At the DFT-HSE06 level, GaAl₂ScN₄ (Cmmm, #65) shows a volumetric mass density of 4.981 g/cm^3, an average nearest-neighbour interatomic distance of 2.084 Å, a lattice parameter a of 5.946 Å, a lattice constant b of 8.406 Å, a c-axis length of 2.997 Å and an average distance from the Al site to its 6 nearest neighbors of 2.108 Å.
According to DFT-PBEsol, CoRh₂Ta (Ama2, #40) has a volumetric mass density of 13.77 g/cm^3, an average nearest-neighbour interatomic distance of 2.598 Å, a lattice parameter a of 4.314 Å, a lattice constant b of 9.303 Å, a c-axis length of 5.356 Å and an average distance from the Ta site to its 12 nearest neighbors of 2.680 Å.